Computed values

r2SCAN+rVV10 predicts that SF₆(ads) on clean Ta(110) (coverage 0.81 per nm², intact) (remark: at best metastable, as a reacted form is lower in r2SCAN+rVV10) has a shortest nonbonded distance from F of the adsorbed species to Ta of the substrate surface of 3.43 Å and a largest change in S-F bond length on adsorption of 0.008 Å.